| crystal | space group | case | method | remark | result |
|---|---|---|---|---|---|
| Ir2SrB2 | Fddd | r2SCAN-relaxed structure, a < b < c | r²SCAN+SOC | - | ballistic-limit conductance per cross-sectional area, current crossing the (001) plane 0.108 ×10¹⁵ S/m²; ballistic-limit conductance per cross-sectional area, current crossing the (100) plane 0.154 ×10¹⁵ S/m²; ballistic-limit conductance per cross-sectional area, current crossing the (010) plane 0.227 ×10¹⁵ S/m²; ballistic-limit conductance per cross-sectional area, current crossing the (110) plane 0.179 ×10¹⁵ S/m²; ballistic-limit conductance per cross-sectional area, current crossing the (101) plane 0.160 ×10¹⁵ S/m²; ballistic-limit conductance per cross-sectional area, current crossing the (011) plane 0.193 ×10¹⁵ S/m² |
| orthorhombic Pca2_1 ZrO2 with La and Ge on 12.5% and 6.25% of the cation sites and compensating V_O on 3.12% of the O sites | - | at zero stress, single quasirandom Zr26La4Ge2O62 supercell without domain walls, tensor axes: 1 long axis, 3 along P (P = 0 in fluorite) | r²SCAN+rVV10 | not checked against measurements; the polar phase is strongly distorted; a more distorted form of the stress-free polar phase is lower | elastic stiffness constant C44 56 GPa; elastic stiffness constant C55 49 GPa; elastic stiffness constant C66 77 GPa |
| WSi2 | I4/mmm | Ni replacing Si | DFT (PBEsol) | not checked against measurements | formation energy relative to the most stable Ni site in the extreme W-rich limit, where a native defect has zero formation energy 0.00 eV; formation energy relative to the most stable Ni site in the extreme Si-rich limit, where a native defect has zero formation energy 3.42 eV; ΔEf relative to the most stable Ni site (midpoint chemical potentials) 0.00 eV |
| a-InGaZnO4 (low density, 4.75 g/cc) | - | In atom (neighbours O at 2.07, 2.08, 2.12, 2.17 and 2.22 Å; nearest metal Ga at 2.84 Å; 5.06 Å from the defect) at an O vacancy (charge +1; the missing O was bonded to 1 In and 2 Ga; nearest metals In at 1.7 Å, Ga at 1.8 Å, Ga at 2.3 Å, Ga at 3.2 Å and Ga at 3.6 Å) | LAK on r²SCAN geometries | not checked against measurements; a learned potential made the glass; the isotropic part lacks core polarization; this form is never the stable one in HSE06 | isotropic hyperfine parameter a for In-115 260 MHz; smallest-magnitude principal value of the ¹¹⁵In hyperfine tensor 253 MHz; principal ¹¹⁵In hyperfine coupling constant of intermediate magnitude 254 MHz; largest-magnitude eigenvalue of the In-115 hyperfine matrix 273 MHz |
| pair of neutral Pd and Te atoms in vacuum | - | lowest electronic state found, relative to the separated-atom limit | scalar-relativistic Hartree-Fock | not checked against measurements | pair potential V(r) at r = 1.4 Å 46.97 eV; pair potential V(r) at r = 1.5 Å 29.93 eV; pair potential V(r) at r = 1.6 Å 18.78 eV; pair potential V(r) at r = 1.8 Å 6.847 eV; pair potential V(r) at r = 2 Å 1.908 eV; pair potential V(r) at r = 2.2 Å 0.045 eV |
| Pca2_1 ZrO2:Y with 6.25% Y on the cation sublattice and 1.56% compensating plus 1.56% uncompensated V_O on the O sublattice | - | at zero stress, single quasirandom Zr30Y2O62 supercell without domain walls, tensor axes: 1 long axis, 3 along P (P = 0 in fluorite) | DFT (PBEsol) | not checked against measurements | piezoelectric stress constant e33 -1.49 C m⁻²; piezoelectric stress constant e31 -0.76 C m⁻²; piezoelectric stress constant e32 -1.46 C m⁻²; piezoelectric stress constant e15 -0.10 C m⁻²; piezoelectric stress constant e24 0.82 C m⁻² |
| borophosphosilicate glass with three B and two P to 14 Si (modelled as Si28B6P4O75) | - | reaction B-O + HCl → B-Cl + H-O of one molecule with one B-O bond, mean over 3 typical bonds | PBE0-D3(BJ) on r²SCAN+rVV10 geometries | barely checked against measurements; the glass is a bond-switching model; probably about 0.2 eV too low, to judge by coupled cluster on molecules; at some sites the attacked bond doesn't fully break | relative TS energy ΔETS (w.r.t. the gas-phase reactant and guest-free glass) 1.46 eV; E_act with respect to the molecule's most favorable state next to the bond 1.57 eV |
| W(110) with a terrace F coverage of 3.5 nm⁻² | - | etch step *WF4 + *F → WF5(g) (the W is an adatom, and takes F from the terrace), surface area of 1.13 nm² per cell | rev-vdW-DF2//r²SCAN+rVV10 | not checked against measurements; the open-shell product is less sure; the reference surface isn't in its lowest form; the surface rearranged as it relaxed | highest overall barrier between any state and a later state, with the desorption step counted 4.53 eV |
| theta-Al2O3 | - | Al vacancy, charge 0, spin 3/2, on the Al site with 4 O at a mean 1.77 Å, about C2 symmetry, nucleus: O with 3 Al at 1.75 to 1.85 Å, 2.7 Å from the atom with the most spin, mean of 2 alike | hybrid DFT (HSE06) | the ground state is unsure | spin-up minus spin-down p occupation in the atom's PAW sphere 0.018 electrons |
| amorphous HfO2 surface bearing 6.7 OH groups per nm² | - | reaction O-H* + GaMe3 → O-GaMe2* + CH4 (GaMe3 = trimethylgallium), A = 1.19 nm² per cell | r²SCAN+rVV10 | one patch of a glass that a learned potential made | partial charge of the reacting H atom at the transition state from Bader analysis 0.47 e; partial charge of the reacting Ga atom at the transition state from Bader analysis 1.48 e; partial charge of the reacting C atom at the transition state from Bader analysis -0.45 e |
| indium gallium oxide (amorphous, 3 In per 1 Ga) | - | O atom (bonded to 3 In; to 4 In without the defect; 2.83 Å from the defect) at an O vacancy holding two H (charge +2; as one H on metal and a hydroxyl; the missing O was bonded to 1 In and 2 Ga; nearest metals In at 1.8 Å, Ga at 1.8 Å, Ga at 2.7 Å, Ga at 2.9 Å and Ga at 3.5 Å) | DFT (r2SCAN) | not checked against measurements; a learned potential made the glass; without the cell's charged background, about 0.2 eV higher per unit of positive charge; with the core hole its sign may differ | initial-state chemical shift of the O 1s binding energy from its mean in the defect-free film -0.45 eV; initial-state contribution to the O 1s binding energy shift, referenced to the same atom with no defect present -0.24 eV |
| a-SiO2 surface, OH coverage 4.1 nm⁻² | - | etch step (*O)3Si(OH) + HF(g) + HF(g) → (*O)2SiF(OH) + *OH + HF(g) (HF breaking the Si-O back bond, with a second HF as the proton's relay), starting geometry around one Si atom: Si-O bonds of 1.59, 1.61, 1.64 and 1.65 Å, in a cell of 1.45 nm² | r²SCAN+rVV10 | this method missed its lab check on barriers; one patch of a glass that a learned potential made; one site of one small amorphous model; the saddle covers only part of the step; the surface is metastable, as it has a lower form | activation energy from the adsorbed state 1.11 eV; ΔETS (relative to the separated reactants) -0.22 eV; transition-state energy relative to the adsorbed products 0.34 eV |
| P42/nmc-phase HfO2 with 6.25% Gd and 3.12% Ti cation substitution, compensated by vacancies on 1.56% of the O sites | - | zero external stress, random alloy modelled by one Hf29Gd2TiO63 SQS | DFT (PBEsol) | not checked against measurements | pseudocubic lattice parameter, shortest axis 5.076 Å; bpc (apc ≤ bpc ≤ cpc) 5.077 Å; longest edge of the pseudocubic cell 5.140 Å |
| wurtzite AlN with Ga on 4.17% of the cation sites and Lu on 4.17% of the cation sites | - | stress-free, one quasi-random Al44Ga2Lu2N48 cell, single domain | r²SCAN+rVV10 | - | clamped-ion term e33^(0) -0.47 C m⁻²; e33, ionic part 2.00 C m⁻²; clamped-ion elastic constant C33 458 GPa |
| gas-phase dissociation MoO2Cl(OiPr) → MoO2(OiPr) + Cl | - | - | r²SCAN-D4//ωB97X-D3(BJ) | not checked against measurements | ΔE_diss(0 K) 4.47 eV |
| GaN | P63mc | In substituting for Ga at a c-type threading screw dislocation (TSD), b = [0001], line direction [0001], lowest-energy core found, one defect every 10.4 Å along the line | DFT (r2SCAN) | - | shortest bond length of In at the dislocation core in the 0 charge state 2.14 Å; Löwdin Q(In), core site, charge state 0 1.00 e; distance from the dislocation core center to the most stable site, q = 0 2.6 Å; excess Voronoi volume of its most stable site in the clean dislocation core, for charge state 0 2.4 % |
| 4H-SiC | - | Co_i diffusion, path: the lowest for long-range travel within one plane, charge 0 | DFT (PBEsol) | not checked against measurements | E_mig 1.98 eV; volume of migration, defined as +∂Em/∂p 5.5 Å3 |
| NH2 adsorbed on the Mo(110) surface precovered with 12.5 × 10^14 NH/cm² | - | in-plane cell area 1.12 nm² | r²SCAN+rVV10//rev-vdW-DF2 | the same calculation in rev-vdW-DF2 missed its lab check on clean surfaces | E_f (vs. NH3(g), H2(g)) -0.67 eV; ΔE_ads relative to the clean surface (positive = weaker adsorption) 0.63 eV |
| beta-Si3N4 | - | Fe in an interstitial position, total spin moment of 2 μB in the 0 charge state and 3 μB in the -1 charge state, with a metastable structure in the 0 charge state | DFT (r2SCAN) | a lower electronic state was found | mass-weighted structural difference ΔQ = (Σ mi ΔR_i²)^½ between charge states 0 and -1 3.62 amu^½ Å; largest shift in atomic position between the relaxed 0 and -1 charge states 0.44 Å |
| CaTiO3 in its perovskite form | - | (111) film at 0% biaxial strain, space group Pnma, pseudocubic axes a ≤ b ≤ c, single domain at 0 K and fixed strain | DFT (LDA) | the same calculation in r2SCAN+rVV10 missed its lab check; functionals disagree on whether it's polar; r2SCAN+rVV10 overestimates undoped CaTiO3's permittivity | through-thickness large-signal dielectric constant κ for a ±1 MV/cm field swing 159; through-thickness polarization induced by a 1 MV/cm field 14.00 μC/cm2; stored energy density at an out-of-plane field of 1 MV/cm 6.24 J/cm³ |
| adsorbed CH3CH(CH3)OH on Ir(111) | - | - | rev-vdW-DF2 | - | change in zero-point energy upon adsorption 0.02 eV; Bader net charge Q_ads 0.10 e; adsorption-induced work function shift Δφ for a surface area of 1.03 nm² per adsorbate -1.07 eV; harmonic ν_max of the adsorbate 3491 cm⁻¹ |
| surface-hydroxylated anatase TiO2(001) (4.7 OH_t/nm²) | - | N atom (in C4H12N2Ti; bonded to 2 C and Ti) of the adsorbed product of the step O-H* + O-Ti(NMe2)3* → (O)2Ti(NMe2)2* + HNMe2 (earlier: Ti(NMe2)4 binds at O-H and loses NMe2 as HNMe2), surface coverage 0.78 nm⁻² | r²SCAN on r²SCAN+rVV10 geometries | the real surface's full reconstruction is left out; the product may have lower forms | N Bader charge (ground state) -1.19 e; atoms-in-molecules (AIM) charge on N with the core vacancy present and its charge counted -1.18 e; extra electrons in the adsorbate's Bader volumes with the core hole relative to the ground state (overestimate of charge transfer) 0.31 |
| P substituting for Si at the coincidence interface of tetragonal MoSi2(110) with Si-terminated 3C-SiC(111) | - | solute coverage 1 atom per 0.71 nm², 4:9 coincidence cell, 0.1° rotation, SiC strained -2% and -2.3% | DFT (PBEsol) | not checked against measurements; an idealized interface, with no sites tried inside the SiC | ΔE_seg for the lowest-energy segregation site, bulk MoSi2 substitutional reference (negative = attractive) -0.60 eV |
| CaF2 | Fm-3m | Ni in an interstitial position | DFT (r2SCAN) | the guest may have taken a host atom's site | nearest-neighbour Ni–F distance, charge state -1 1.91 Å |
| bare Rh(111) slab | - | Cl atom (in ClSi; bonded to Si) of reacted SiCl2 (split into ClSi (on Rh) and Cl (on Rh)), surface coverage 1.01 nm⁻² | r²SCAN on r²SCAN+rVV10 geometries | other products may be lower | Cl Bader charge (ground state) -0.73 e; atoms-in-molecules (AIM) charge on Cl with the core vacancy present and its charge counted -0.08 e; extra electrons in the adsorbate's Bader volumes with the core hole relative to the ground state (overestimate of charge transfer) 0.91 |
| amorphous In-Ga oxide (In:Ga = 1:5) | - | O vacancy (charge +1; the missing O was bonded to 3 Ga; nearest metals Ga at 1.5 Å, Ga at 1.9 Å, Ga at 2.1 Å, Ga at 3.2 Å and Ga at 3.5 Å) | LAK on r²SCAN geometries | not checked against measurements; a learned potential made the glass; this form is never the stable one in HSE06 | standard deviation of the full EPR spectrum due to In, Ga and H hyperfine splittings 92.0 mT; standard deviation σ of the entire In, Ga and H hyperfine pattern in ESR after removing the nucleus with the largest contribution 13.8 mT; spin PR (fraction of the ~180-atom supercell) 0.034 |
| an extra Li atom in amorphous MgAl2O4 | - | charge +1, Fermi level at mid-gap, mean over cells' lowest sites | DD-PBE0 on r²SCAN geometries | not checked against measurements; a learned potential made the glass | incorporation energy relative to an isolated Li atom -3.98 eV |
| gas-phase reaction Cu(hfac)(PEt3) → Cu(hfac) + PEt3 | - | hfac: hexafluoroacetylacetonato | r²SCAN-D4//PBE0-D3(BJ) | this method missed its lab check | bond dissociation enthalpy, ΔH_298 231.4 kJ mol⁻¹ |
| the gas-phase silylation NiCp2 + SiH4 → Ni(SiH3)Cp + CpH | - | - | ωB97M-V//ωB97X-D3(BJ) | not checked against measurements | molar reaction enthalpy ΔrH at T = 298 K 146.4 kJ mol⁻¹; free enthalpy of reaction ΔrG at 100 °C and 1 bar 120.0 kJ mol⁻¹; free enthalpy of reaction ΔrG at 200 °C and 1 bar 113.3 kJ mol⁻¹; free enthalpy of reaction ΔrG at 300 °C and 1 bar 106.7 kJ mol⁻¹; free enthalpy of reaction ΔrG at 400 °C and 1 bar 100.1 kJ mol⁻¹ |
| non-crystalline In–Ga–Zn oxide with [In]:[Ga]:[Zn] = 2:1:2 | - | O atom (bonded to 1 In and 3 Zn; 3.37 Å from the defect) at an O vacancy (charge +2; the missing O was bonded to 1 In and 2 Ga; nearest metals Ga at 2.6 Å, In at 2.7 Å, Ga at 2.8 Å, Zn at 3.3 Å and Ga at 3.3 Å) | HSE06 on r²SCAN geometries | such values missed their lab check; a learned potential made the glass | ¹⁷O QCC (C_Q) -3.91 MHz |
| adsorbed Si(CH3)3(OH) on Ru(0001) | - | - | rev-vdW-DF2 | - | nearest-neighbour O_ads–Ru_surf distance 2.23 Å; length of the longest C-Si bond within the adsorbed species 1.87 Å; silicon–oxygen bond length in the adsorbate 1.72 Å |
| InP (F-43m) with C on 3.12% of the P sites (6.1×10²⁰ cm⁻³) | - | periodic array of neutral dopants, at the undoped r2SCAN+rVV10 lattice, no spin-orbit coupling | LAK on r²SCAN geometries | not checked against measurements | energy shift of the top of the valence band on doping, with the cores of the host atoms lined up 0.053 eV; remaining spectral weight at the top of the valence band 99 %; C character of the VBM 3.0 %; CBM energy of the doped crystal relative to the pristine CBM, after alignment at the host cores -0.079 eV; band-unfolding weight of the CBM state 94 %; C contribution to the conduction band minimum 2.7 % |